Calculated properties

PBE0-D3(BJ)/SMD//B3LYP-D4 with no outer waters predicts that the aqueous conversion of [Ni(C6H5O3)(H2O)4]⁺ (octahedral, triplet, ligand bound by 1 carbonyl O and 1 phenolic O) to [Ni(C6H5O3)(H2O)5]⁺ (octahedral, triplet, ligand bound by 1 carbonyl O) (balanced by liquid water; ligand, in any protonation state: maltolate) (remark: not checked against measurements) has a standard free energy change ΔG° at 25 °C of 31.0 kJ/mol.
ωB97M-V/SMD//B3LYP-D4 with 12 explicit outer waters and a learned potential's vibrations predicts that the aqueous conversion of [Pb(C3H2O4)(H2O)3] (seesaw, singlet, ligand bound by 1 carboxyl O) to [Pb(C3H2O4)(H2O)2] (seesaw, singlet, ligand bound by 2 carboxyl O) (balanced by liquid water; ligand, in any protonation state: malonate) (remark: not checked against measurements; unsure by about 10 kJ/mol) has a standard free energy change ΔG° at 25 °C of 15.0 kJ/mol.
LC-ωPBE-D3(BJ)/SMD//B3LYP-D4 with no outer waters gives the aqueous conversion of [Zr(C3H6NO2)(OH)3(H2O)] (distorted octahedral, singlet, ligand bound by 1 amine N and 1 carboxyl O) to [Zr(C3H6NO2)(OH)3(H2O)2] (pentagonal bipyramidal, singlet, ligand bound by 1 amine N and 1 carboxyl O) (balanced by liquid water; ligand, in any protonation state: L-alaninate) (remark: not checked against measurements) a standard free energy change ΔG° at 25 °C of 28.8 kJ/mol.
PBE0-D3(BJ)/SMD//B3LYP-D4 with no outer waters gives the aqueous conversion of [Fe(C2H7NO)(H2O)4]²⁺ (octahedral, quintet, ligand bound by 1 alcohol OH and 1 amine N, protonated at coordinated alcohol O) to [Fe(C2H7NO)(H2O)5]²⁺ (octahedral, quintet, ligand bound by 1 amine N, protonated at alcohol O) (balanced by liquid water; ligand, in any protonation state: ethanolamine) (remark: not checked against measurements) a standard free energy change ΔG° at 25 °C of 13.0 kJ/mol.
ωB97M-V/SMD//B3LYP-D4 with no outer waters predicts that the aqueous conversion of [Sn(H3SiO4)(H2O)4]⁺ (roughly square pyramidal, singlet, ligand bound by 1 O, protonated at O ×3) to [Sn(H3SiO4)(H2O)2]⁺ (trigonal pyramidal, singlet, ligand bound by 1 O, protonated at O ×3) (balanced by liquid water; ligand, in any protonation state: silicate) (remark: not checked against measurements) has a standard free energy change ΔG° at 25 °C of -10.0 kJ/mol.
PBE0-D3(BJ)/SMD//B3LYP-D4 with no outer waters gives the aqueous conversion of [In(C7H5O3)(OH)(H2O)4]⁺ (octahedral, singlet, ligand bound by 1 carboxyl O, protonated at phenolic O) to [In(C7H4O3)(H2O)4]⁺ (octahedral, singlet, ligand bound by 1 carboxyl O and 1 phenolic O) (balanced by liquid water; ligand, in any protonation state: salicylate) (remark: not checked against measurements) a standard free energy change ΔG° at 25 °C of 6.5 kJ/mol.
PBE0-D3(BJ)/SMD//B3LYP-D4 with no outer waters gives the aqueous conversion of [MnF2(OH)(H2O)]⁻ (distorted tetrahedral, sextet) to [MnF2(OH)]⁻ (trigonal planar, sextet) (balancing H2O in the liquid state) (remark: not checked against measurements) a standard free energy change ΔG° at 25 °C of 13.1 kJ/mol.
r2SCAN-D4/SMD//B3LYP-D4 with no outer waters gives the aqueous conversion of [Ge(C6H5O7)(OH)2(H2O)]⁻ (octahedral, singlet, ligand bound by 1 alcohol O and 2 carboxyl O, protonated at carboxyl O) to [Ge(C6H5O7)(OH)2]⁻ (square pyramidal, singlet, ligand bound by 1 alcohol O and 2 carboxyl O, protonated at carboxyl O) (balanced by liquid water; ligand, in any protonation state: citrate) (remark: not checked against measurements) a standard free energy change ΔG° at 25 °C of 12.6 kJ/mol.
ωB97M-V/SMD//B3LYP-D4 with no outer waters gives the aqueous conversion of [Ni(C3H6NO3)(H2O)4]⁺ (octahedral, triplet, ligand bound by 1 amine N and 1 carboxyl O, protonated at alcohol O) to [Ni(C3H6NO3)(H2O)3]⁺ (octahedral, triplet, ligand bound by 1 alcohol OH, 1 amine N and 1 carboxyl O, protonated at coordinated alcohol O) (balanced by liquid water; ligand, in any protonation state: L-serinate) (remark: not checked against measurements) a standard free energy change ΔG° at 25 °C of -2.5 kJ/mol.
ωB97M-V/SMD//B3LYP-D4 with no outer waters predicts that the aqueous conversion of [Ni(NH3)5(H2O)]²⁺ (octahedral, triplet) to [Ni(NH3)5]²⁺ (square pyramidal, triplet) (balancing H2O in the liquid state) (remark: not checked against measurements) has a standard free energy change ΔG° at 25 °C of 16.1 kJ/mol.
PBE0-D3(BJ)/SMD//B3LYP-D4 with no outer waters gives the aqueous conversion of [Hf(C2H2O3)(OH)2(H2O)3] (pentagonal bipyramidal, singlet, ligand bound by 1 alcohol O and 1 carboxyl O) to [Hf(C2H2O3)(OH)2(H2O)2] (octahedral, singlet, ligand bound by 1 alcohol O and 1 carboxyl O) (balanced by liquid water; ligand, in any protonation state: glycolate) (remark: not checked against measurements) a standard free energy change ΔG° at 25 °C of -16.1 kJ/mol.
LC-ωPBE-D3(BJ)/SMD//B3LYP-D4 with no outer waters predicts that the aqueous conversion of [CeCl(OH)(H2O)6]⁺ (dodecahedral, doublet) to [CeCl(OH)(H2O)4]⁺ (octahedral, doublet) (balancing H2O in the liquid state) (remark: not checked against measurements) has a standard free energy change ΔG° at 25 °C of -1.0 kJ/mol.
LC-ωPBE-D3(BJ)/SMD//B3LYP-D4 with no outer waters gives the aqueous conversion of [Cd(HO2)3(H2O)2]⁻ (distorted trigonal bipyramidal, singlet, ligand bound by 3 O, protonated at O ×3) to [Cd(HO2)2(H2O2)(OH)(H2O)]⁻ (trigonal bipyramidal, singlet, ligand bound by 2 O and 1 OH, protonated at O ×3 and coordinated O) (balanced by liquid water; ligand, in any protonation state: peroxide) (remark: not checked against measurements) a standard free energy change ΔG° at 25 °C of -4.1 kJ/mol.
ωB97M-V/SMD//B3LYP-D4 with 12 explicit outer waters and a learned potential's vibrations gives the aqueous conversion of [Cu(CHN4)(H2O)4]⁺ (square pyramidal, doublet, ligand bound by 1 ring N) to [Cu(CHN4)(H2O)5]⁺ (octahedral, doublet, ligand bound by 1 ring N) (balanced by liquid water; ligand, in any protonation state: tetrazolate) (remark: not checked against measurements; unsure by about 10 kJ/mol) a standard free energy change ΔG° at 25 °C of 7.0 kJ/mol.
PBE0-D3(BJ)/SMD//B3LYP-D4 with no outer waters gives the aqueous conversion of [Cu(CN)2(H2O)2]⁻ (roughly seesaw, singlet, ligand bound by 2 C) to [Cu(CN)2]⁻ (linear, singlet, ligand bound by 2 C) (balanced by liquid water; ligand, in any protonation state: cyanide) (remark: not checked against measurements) a standard free energy change ΔG° at 25 °C of -20.5 kJ/mol.
r2SCAN-D4/SMD//B3LYP-D4 with no outer waters predicts that the aqueous conversion of [MoO2F(OH)(H2O)2] (distorted octahedral, singlet) to [MoO2F(OH)] (tetrahedral, singlet) (balancing H2O in the liquid state) (remark: not checked against measurements) has a standard free energy change ΔG° at 25 °C of 14.6 kJ/mol.
LC-ωPBE-D3(BJ)/SMD//B3LYP-D4 with no outer waters predicts that the aqueous conversion of [CoCl2(H2O)4] (octahedral, quartet) to [CoCl2(H2O)2] (tetrahedral, quartet) (balancing H2O in the liquid state) (remark: not checked against measurements) has a standard free energy change ΔG° at 25 °C of -11.8 kJ/mol.
ωB97M-V/SMD//B3LYP-D4 with no outer waters predicts that the aqueous conversion of [Si(C6H6O7)(OH)2(H2O)] (trigonal bipyramidal, singlet, ligand bound by 1 alcohol O and 1 carboxyl O, protonated at carboxyl O ×2) to [Si(C6H7O7)(OH)3] (tetrahedral, singlet, ligand bound by 1 alcohol O, protonated at carboxyl O ×3) (balanced by liquid water; ligand, in any protonation state: citrate) (remark: not checked against measurements) has a standard free energy change ΔG° at 25 °C of 3.5 kJ/mol.
LC-ωPBE-D3(BJ)/SMD//B3LYP-D4 with no outer waters predicts that the aqueous conversion of [Cu(C3H10N2)(H2O)]⁺ (distorted trigonal planar, singlet, ligand bound by 2 amine N) to [Cu(C3H10N2)(H2O)2]⁺ (tetrahedral, singlet, ligand bound by 2 amine N) (balanced by liquid water; ligand, in any protonation state: 1,3-diaminopropane) (remark: not checked against measurements) has a standard free energy change ΔG° at 25 °C of 10.5 kJ/mol.
ωB97M-V/SMD//B3LYP-D4 with 12 explicit outer waters and a learned potential's vibrations predicts that the aqueous conversion of [Y(C6H5O7)(H2O)5] (dodecahedral, singlet, ligand bound by 1 alcohol OH and 2 carboxyl O, protonated at coordinated alcohol O) to [Y(C6H5O7)(H2O)6] (capped square antiprismatic, singlet, ligand bound by 1 alcohol OH and 2 carboxyl O, protonated at coordinated alcohol O) (balanced by liquid water; ligand, in any protonation state: citrate) (remark: not checked against measurements; unsure by about 10 kJ/mol) has a standard free energy change ΔG° at 25 °C of 9.0 kJ/mol.
ωB97M-V/SMD//B3LYP-D4 with no outer waters gives the aqueous conversion of [Bi(C3H4N2)(OH)(H2O)4]²⁺ (pentagonal pyramidal, singlet, ligand bound by 1 ring N, protonated at ring N) to [Bi(C3H4N2)(OH)(H2O)5]²⁺ (pentagonal bipyramidal, singlet, ligand bound by 1 ring N, protonated at ring N) (balanced by liquid water; ligand, in any protonation state: pyrazole) (remark: not checked against measurements) a standard free energy change ΔG° at 25 °C of 4.4 kJ/mol.
r2SCAN-D4/SMD//B3LYP-D4 with no outer waters gives the aqueous conversion of [Y(OH)3(H2O)4] (capped octahedral, singlet) to [Y(OH)3(H2O)2] (trigonal bipyramidal, singlet) (balancing H2O in the liquid state) (remark: not checked against measurements) a standard free energy change ΔG° at 25 °C of 1.9 kJ/mol.
ωB97M-V/SMD//B3LYP-D4 with no outer waters predicts that the aqueous conversion of [Ru(C6H6O7)(H2O)4]⁺ (octahedral, doublet, ligand bound by 1 alcohol O and 1 carboxyl O, protonated at carboxyl O ×2) to [Ru(C6H6O7)(H2O)3]⁺ (octahedral, doublet, ligand bound by 1 alcohol OH and 2 carboxyl O, protonated at carboxyl O and coordinated alcohol O) (balanced by liquid water; ligand, in any protonation state: citrate) (remark: not checked against measurements) has a standard free energy change ΔG° at 25 °C of -6.2 kJ/mol.
LC-ωPBE-D3(BJ)/SMD//B3LYP-D4 with no outer waters gives the aqueous conversion of [Ru(C6H6O7)(H2O)4]⁺ (octahedral, doublet, ligand bound by 1 alcohol O and 1 carboxyl O, protonated at carboxyl O ×2) to [Ru(C6H6O7)(H2O)3]⁺ (octahedral, doublet, ligand bound by 1 alcohol O and 2 carboxyl O, protonated at carboxyl O ×2) (balanced by liquid water; ligand, in any protonation state: citrate) (remark: not checked against measurements) a standard free energy change ΔG° at 25 °C of -15.1 kJ/mol.